Computed values

orthorhombic Ta2WMoP4 (No. 25) (uniaxially strained by -1% along [100]) was studied in SCAN, where its electronic density of states near the Fermi level (within about 0.2 eV) equals 0.424 states/eV per atom.